Task: estimate the TM result for CoPtAl₂ (P2₁, monoclinic) (remark: doubtful: it includes the strain energy of another functional's geometry).
Answer: ΔE_mix vs. P213 PtAl and P213 CoAl 7.879 meV/atom